B3LYP-D4/C-PCM with no outer waters gives aqueous [Au(H2O)2]⁺ (linear, singlet) a distance between gold and the coordinated water oxygen of 2.071 Å.